Calculated properties

Q: What does rev-vdW-DF2//r2SCAN+rVV10 give for the reaction N-H* + Hf(NMe2)4 → N-Hf(NMe2)3* + HNMe2 (Hf(NMe2)4 = tetrakis(dimethylamido)hafnium) at a full inhibitor layer of butanoic acid (bound by nPrCOOH + NH2* → C4H7O2* + NH3; 4.3 per nm²), less one molecule per cell, on a-Si3N4 surface bearing 4.3 NH2 groups and 4.3 NH groups per nm² (slab cell with a surface area of 1.16 nm²) (remark: not checked against measurements; its edge-sharing tetrahedra may be unusually reactive; one patch of a glass that a learned potential made; the separated products may be too high; the slab has a lower form)?
A: The ΔE, separated reactants → separated products is 1.25 eV.

Task: estimate the ωB97M-V//ωB97X-D3(BJ) result for gaseous SFBr (name: bromofluorosulfur).
Answer: ionization energy (adiabatic) 9.48 eV

Task: estimate the ωB97M-V//ωB97X-D3(BJ) result for gaseous RuH(PF3)3⁻ (anion of: hydridotris(trifluorophosphine)ruthenium).
Answer: ground state multiplicity M 1

Q: What does LAK + Landauer transport give for the (10-14)[1-210] symmetrical tilt boundary in hexagonal close-packed rhenium (remark: the same calculation in r2SCAN missed its lab check)?
A: The resistance-area product is 0.893 fΩ m², the mean probability of electron backscattering at the interface is 55.0 % and the Landauer conductance per unit area is 0.6152 ×10¹⁵ S/m².

Q: What does RPBE//rev-vdW-DF2 give for the reaction Si2H6* → SiH3SiH2* + H* on Si-terminated ZrSi2(021) (axes c < a < b) (remark: a pose with a barely broken bond is lower; the reactant is unbound in this method, so this means little)?
A: The activation energy from the adsorbed reactant is 0.08 eV.

Task: estimate the TASK result for cubic YSn3 (remark: not checked against measurements).
Answer: total Fermi surface area, summed over both spins 33.8 Å⁻², average Fermi velocity 11.8 ×10⁵ m/s and DOS at EF 0.512 states/(eV atom)

Q: What does transition-state theory on optB88-vdW//r2SCAN+rVV10 give for the reaction O-H* + Hf(OtBu)4 → O-Hf(OtBu)3* + tBuOH (Hf(OtBu)4 = tetrakis(tert-butoxo)hafnium) at a full inhibitor layer of butanethiol (bound by BuSH + OH* → C4H9S* + H2O; 3.3 per nm²), less one molecule per cell, on amorphous HfO2 with 6.7 OH per nm² (1.19 nm² cell, gas at 10 Pa) (remark: not checked against measurements; an unconfirmed saddle; one patch of a glass that a learned potential made; with estimated vibrations)?
A: The base-10 logarithm of the reverse rate coefficient in s⁻¹ at 250 °C is 11.6 and the log10 of the fraction of impinging molecules that react at 250 °C is -0.9.

Task: estimate the r2SCAN meta-GGA result for an O atom (bonded to 4 In at 2.11 to 2.31 Å) in amorphous In-Ga-Zn oxide (In:Ga:Zn = 10:1:1) (defect-free, quenched sample 1) (remark: such values missed their lab check; a learned potential made the glass).
Answer: NQCC C_Q for ¹⁷O 1.83 MHz and ηQ 0.58

Q: What does RPBE//r2SCAN+rVV10 give for the etch step (*O)3Si(OH) + HCl(g) → (*O)3SiCl + H2O(g) (HCl replacing OH) on amorphous SiO2 with a surface concentration of 1.4 free –OH sites/nm² (initial d(Si-O) = 1.62, 1.64, 1.64, 1.66 Å at the reacting Si, 1.62 Å bond broken, cell area 1.45 nm²) (remark: not checked against measurements; one patch of a glass that a learned potential made; one site of one small amorphous model; other bonds change too; the surface is metastable, as it has a lower form)?
A: The E(separated products) − E(separated reactants) is 0.10 eV, the ΔE_rxn from isolated reactants to adsorbed products (before desorption) is 0.14 eV and the energy required to desorb the volatile reaction product is -0.04 eV.

Task: estimate the ωB97X-D3(BJ) result for gaseous AlOCl2⁺ (singlet, rearranged, cation of: dichlorooxoaluminium).
Answer: q_Hirshfeld(Al) 0.92 e, q_Hirshfeld(O) -0.21 e, minimum Hirshfeld charge on a single Cl atom 0.01 e and most positive Hirshfeld charge on a single Cl atom 0.29 e

Q: What does r2SCAN meta-GGA give for an O atom (bonded to 2 In and 1 Ga; 2.77 Å from the defect) at an O vacancy holding two H (charge +2; as one H on metal and a hydroxyl; the missing O was bonded to 2 In, 1 Ga and 1 Zn; nearest metals Ga at 1.7 Å, In at 2.2 Å, Zn at 2.6 Å, In at 2.7 Å and Ga at 3.7 Å) in amorphous InGaZnO_x (In/Ga/Zn molar ratio 1/3/2) (remark: not checked against measurements; a learned potential made the glass; without the cell's charged background, about 0.2 eV higher per unit of positive charge; with the core hole its sign may differ)?
A: The O 1s binding energy shift in the initial-state approximation, relative to the O mean in the pristine film is 0.11 eV and the change in the atom's initial-state O 1s binding energy on introducing the defect is 0.06 eV.

Task: estimate the ωB97M-V without VV10//ωB97X-D3(BJ) result for gaseous HfMe(NMe2)2 (name: bis(dimethylamido)(methyl)hafnium) (remark: not checked against measurements).
Answer: mean static electronic polarisability 20.9 Å3

Task: estimate the r2SCAN+rVV10//rev-vdW-DF2 result for the surface step CH3C(CH3)O* + O* → CH3C(CH2)O* + OH* on the (0001) face of ruthenium (remark: not checked against measurements).
Answer: reaction energy for separately adsorbed reactants and products 0.06 eV

Q: What does HSE06 hybrid DFT give for Ir_{Mo} in molybdenite (MoS2) [P63/mmc, #194] (atoms exchanged with reservoirs of the pure elements) (remark: a hybrid suits this metal reservoir poorly; not checked against measurements)?
A: The ΔHf (EF = E_VBM + Eg/2) is 4.20 eV, the thermodynamically stable charge state at EF = E_VBM + Eg/2 is 0.00 e, the formation energy (charge +1, Fermi level at VBM) is 3.73 eV, the formation energy (charge 0, Fermi level at VBM) is 4.20 eV and the formation energy (charge -1, Fermi level at VBM) is 5.02 eV.

Q: What does HSE06 on r2SCAN geometries give for a Zn atom (neighbours O at 1.92, 1.99, 2.02 and 2.19 Å; nearest metal Zn at 2.88 Å; 1.98 Å from the defect) at an O vacancy (charge +1; the missing O was bonded to 2 In and 2 Zn; nearest metals Zn at 1.9 Å, Zn at 2.0 Å, In at 2.4 Å, In at 2.5 Å and Ga at 3.3 Å) in amorphous InGaZnO_x (In/Ga/Zn molar ratio 2/1/1) (remark: a learned potential made the glass; it may ionize in a larger cell; this form is never the stable one in HSE06)?
A: The s contribution to the local spin moment in the PAW sphere is 0.017 electrons, the p-orbital spin population in the atom's PAW sphere is 0.012 electrons and the net spin of d character in the atom's projector augmented-wave sphere is 0.006 electrons.

Task: estimate the r2SCAN-D4//PBE0-D3(BJ) result for the gas-phase reaction BCl2(NHiPr) → BHCl2 + HN=CMe2 (remark: not checked against measurements; the saddle lies below the separated products).
Answer: one-step activation enthalpy at 298 K 208.8 kJ mol⁻¹

Q: What does r2SCAN meta-GGA give for an In atom (neighbours O at 2.04, 2.11, 2.20 and 2.27 Å; nearest metal In at 3.09 Å; 2.08 Å from the defect) with the most spin in its sphere at an O vacancy (charge +1; the missing O was bonded to 3 In; nearest metals In at 2.1 Å, In at 2.2 Å, In at 2.3 Å, Zn at 2.9 Å and Ga at 3.4 Å) in a-InGaZnO4 (cooling rate 3 K/ps) (remark: not checked against measurements; a learned potential made the glass; this method's Ga and In couplings were 30 to 70% too small in two measured radicals; the isotropic part lacks core polarization; this form is never the stable one in HSE06)?
A: The a_iso(¹¹⁵In) is 2605 MHz, the smallest-magnitude eigenvalue of the In-115 hyperfine matrix is 2551 MHz, the principal ¹¹⁵In hyperfine coupling constant of intermediate magnitude is 2556 MHz and the ¹¹⁵In hyperfine interaction along the principal axis of strongest coupling is 2708 MHz.

Task: estimate the binary-encounter-Bethe (BEB) theory on Hartree-Fock orbitals with an ωB97M-V threshold result for gaseous Sb(NMe2) (name: (dimethylamido)antimony) (remark: not checked against measurements; a ground state's spin is unsure).
Answer: maximum total electron-impact ionization cross section 12.6 Å² and peak position of the electron-impact ionization cross section 65 eV

Q: What does r2SCAN+rVV10 give for a surface Ta atom (bonded to H and 5 N; 0.6 Å below the adsorbate-free surface's top heavy atom; one of 2 alike) beside intact adsorbed SiH4 on clean c-TaN(100) with a distorted structure (θ = 0.65 nm⁻²) (remark: the thin slab distorts; the surface is metastable, as it has a lower form; at best metastable, as a reacted form is lower)?
A: The r(Ta-H) is 1.99 angstrom, the minimum bond distance r_min(Ta–N) is 2.15 angstrom and the maximum bond distance r_max(Ta–N) is 2.37 angstrom.

Q: What does PBEsol + Boltzmann transport with a constant mean free path give for BaAg5 [P6/mmm] (r2SCAN structure) (remark: not checked against measurements)?
A: The three-axis-averaged transverse orbital Δρ/ρ(0) at Bℓ = 100 T nm (ℓ the mean free path) is 3.9 %, the three-axis-averaged transverse orbital Δρ/ρ(0) at Bℓ = 1000 T nm (ℓ the mean free path) is 76 %, the orbital LMR at B × MFP = 100 T nm (mean of three axes) is 2.0 % and the orbital LMR at B × MFP = 1000 T nm (mean of three axes) is 32 %.

Task: estimate the ωB97M-V/SMD//B3LYP-D4 result for the aqueous cleavage of the In-N bond of InCl2(H2O)-NH2 (a cluster model of InN) by OH⁻ (3 further explicit waters, etchant at 1 mol/L, hydrolysis) (remark: this method missed its lab check; includes the metal's uptake of water; the metal may hold too few waters).
Answer: ΔE_elec of the reactant complex vs. separated reactants -114.2 kJ mol⁻¹, ZPE-uncorrected electronic energy of the In–N scission saddle point relative to the separated-reactant limit -71.8 kJ mol⁻¹ and relative electronic energy of the product complex (separated reactants set to zero) -76.8 kJ mol⁻¹

Task: estimate the r2SCAN+rVV10 result for the reaction O-Zr(C5H5)(NMe2)2* + H2O → O-Zr(C5H5)(NMe2)(OH)* + HNMe2 (co-reactant's ligand exchange; following O-H* + ZrCp(NMe2)3 → O-Zr(C5H5)(NMe2)2* + HNMe2; the grafted Zr is bonded to two O of the surface) on hydroxylated monoclinic ZrO2(-111), with 4.5 bridging OH per nm² (1.33 nm² cell).
Answer: change in activation energy on including ZPE, with the adsorbed state as the initial state -0.06 eV, zero-point vibrational energy (ZPVE) correction to the TS energy, relative to the separated reactants 0.05 eV, ZPE shift of the initial-state adsorption energy (before reaction) 0.11 eV and ZPE correction to the reaction energy, separated reactants → separated products 0.05 eV

Task: estimate the HSE06 hybrid DFT result for migration of the Na interstitial in periclase (MgO) (path: the lowest for long-range travel, charge +1) (remark: a rival form or path lies close; not checked against measurements).
Answer: lowest principal value of the migration dipole tensor, P_saddle − ⟨P_ground⟩ with the ground state averaged over its orientations (positive when it dilates the lattice) -16.0 eV, intermediate principal value of the saddle-point elastic dipole tensor relative to the orientation-averaged ground state (positive = expansive) 9.4 eV and largest principal value of the saddle-point elastic dipole tensor relative to the orientationally averaged ground-state dipole tensor (positive for lattice expansion) 13.0 eV

Q: What does PBE0-D3(BJ)//ωB97X-D3(BJ) give for the gas-phase dissociation hmds → (CH3)3SiN + SiMe3 (parent molecule: bis(trimethylsilyl)aminyl radical) (remark: not checked against measurements)?
A: The ΔE_diss(0 K) is 4.26 eV.

Task: estimate the B3LYP-D4/C-PCM result for the sixth intermediate in the aqueous cleavage of the Si-N bond of Si(NHSiH3)2F-NHSiH3 (a cluster model of silicon nitride) by water (helped by H2SO4) (3 further explicit waters, etchant at 1 mol/L, its parts already together, associative path; at this point: adduct).
Answer: Si-N bond distance (bond to the leaving group) 1.708 angstrom, Si–O bond distance (new bond) 1.680 angstrom and angle θ between the newly formed bond and the bond to the leaving group (LG) 127 deg

Q: What does transition-state theory on optB88-vdW//r2SCAN+rVV10 give for MoO2Cl2 adsorbed on a full inhibitor layer of ethanethiol (bound by EtSH → C2H5S* + ½ H2; 5.9 per nm²) on bare Mo(110) (1.54 nm² cell, gas at 10 Pa) (remark: not checked against measurements; it binds more strongly between the inhibitors; the adsorbed precursor is ionized, so this holds only at about one per cell; with estimated vibrations)?
A: The log10(equilibrium coverage) of the molecularly adsorbed species at 400 °C, as a fraction of sites and with reactions neglected is -4.0.

Task: estimate the DFT (PBEsol) result for a twin boundary on the (21-32) plane of WC-structure WC (remark: not checked against measurements).
Answer: work of separation, W_sep 5.42 J/m²

Q: What does PBE0-D3(BJ) give for the gas-phase reaction [BCl2(OH)]2 → 2 BCl2(OH) (remark: not checked against measurements; the dimer is a loose pair)?
A: The 298 K dissociation enthalpy is 22.8 kJ mol⁻¹ and the ΔS of reaction at T = 298 K and p = 1 bar is 151 J/(mol K).

Q: What does DFT (PBEsol) give for the Co adatom on Si-terminated fluorite CoSi2(111) (unreconstructed surface, lowest-energy termination) (remark: the same calculation in r2SCAN missed its lab check on pure metals' adatoms; a lower form of the defect may exist; this ideal face wouldn't be stable in equilibrium)?
A: The Em is 1.67 eV and the activation energy for diffusion (formation + migration), stoichiometric crystal at 300 °C is 2.70 eV.

Task: estimate the harmonic transition-state theory on RPBE//rev-vdW-DF2 result for the reaction cyclo[CCHCHCHCH]* → cyclo[CCCHCHCH]* + H* on Mo/Si-terminated tetragonal MoSi2(110).
Answer: log10 of the forward rate coefficient in s⁻¹ at 200 °C 10.6, log10 of the forward rate coefficient in s⁻¹ at 300 °C 11.2, log10 of the forward rate coefficient in s⁻¹ at 400 °C 11.7 and lg(k_rev/s⁻¹) at 300 °C, site-normalised, unit coverages 5.8

Task: estimate the scalar-relativistic r2SCAN result for the Co–Os pair (neutral atoms, isolated) (lowest state found, impact parameter b = 0, vs. Ecm) (remark: not checked against measurements; r2SCAN's free Co atom has a configuration that isn't the lowest in CCSD(T); lacks spin-orbit coupling, which matters here).
Answer: classical turning point at 1 eV 1.657 angstrom, classical turning point at 3 eV 1.593 angstrom, classical turning point at 10 eV 1.457 angstrom, classical turning point at 30 eV 1.274 angstrom and classical turning point at 100 eV 1.056 angstrom

Task: estimate the HSE06 hybrid DFT result for C_{O} in tetragonal rutile SnO2 (charge -1, spin 1/2, about C2v symmetry, nucleus: O with 3 Sn at 2.03 to 2.10 Å, 3.0 Å from the atom with the most spin, mean of 4 alike).
Answer: p-orbital spin population in the atom's PAW sphere 0.009 electrons